Calculated properties

[transition-state theory on ωB97M-V//r²SCAN+rVV10] amorphous Si3N4 surface with 4.3 NH2 nm⁻² and 4.3 NH nm⁻², bis(ethylcyclopentadienyl)ruthenium adsorbed on a full inhibitor layer of acetylacetone (enol) (bound by Hacac + NH2* → C5H7O2* + NH3; 3.4 per nm²), less one molecule per cell,, 1.16 nm² cell, gas at 10 Pa (remark: not checked against measurements; one patch of a glass that a learned potential made; the slab has a lower form; with estimated vibrations): log10 of the equilibrium fractional coverage by the intact molecule, ignoring reactions (250 °C) = -6.1
[transition-state theory on rev-vdW-DF2//r²SCAN+rVV10] bare (111) face of copper, bis(cyclopentadienyl)ruthenium adsorbed on a full inhibitor layer of acetylacetone (enol) (bound by Hacac → C5H7O2* + ½ H2; 2.7 per nm²), less one molecule per cell,, 1.48 nm² cell, gas at 10 Pa (remark: not checked against measurements; with estimated vibrations): log10 of the equilibrium fractional coverage by the intact molecule, ignoring reactions (250 °C) = -5.1
[transition-state theory on r²SCAN+rVV10] a-SiO2 slab with 4.1 surface OH per nm², RuO4 adsorbed on a full inhibitor layer of butyltrihydroxysilane (bound by Si(nBu)(OH)3 + H* → SiC4H11O2* + H2O; 2.8 per nm²), less one molecule per cell,, 1.45 nm² cell, gas at 10 Pa (remark: not checked against measurements; one patch of a glass that a learned potential made; the slab has a lower form; with estimated vibrations): log10 of the equilibrium fractional coverage by the intact molecule, ignoring reactions (250 °C) = -5.1
[transition-state theory on rev-vdW-DF2//r²SCAN+rVV10] bare W(110), bis(diethylamino)silane adsorbed, 1.13 nm² cell, gas at 10 Pa (remark: this method missed its lab check on desorption; crowded by its periodic images): log10 of the equilibrium fractional coverage by the intact molecule, ignoring reactions (250 °C) = 0.0
[transition-state theory on rev-vdW-DF2//r²SCAN+rVV10] bare (0001) face of ruthenium, bis(ethylcyclopentadienyl)ruthenium adsorbed on a full inhibitor layer of trichloro(propyl)silane (bound by Si(nPr)Cl3 → SiC3H7Cl* + 2 Cl*; 1.3 per nm²), less one molecule per cell,, 1.57 nm² cell, gas at 10 Pa (remark: not checked against measurements; with estimated vibrations): log10 of the equilibrium fractional coverage by the intact molecule, ignoring reactions (250 °C) = 0.0
[transition-state theory on r²SCAN+rVV10] bare TiN(100), bis(ethylcyclopentadienyl)ruthenium adsorbed on a full inhibitor layer of trimethoxy(propyl)silane (bound by Si(nPr)(OMe)3 → SiC5H13O2* + CH3O*; 1.7 per nm²), less one molecule per cell,, 1.78 nm² cell, gas at 10 Pa (remark: not checked against measurements; its electronic state is in doubt; with estimated vibrations): log10 of the equilibrium fractional coverage by the intact molecule, ignoring reactions (250 °C) = -4.8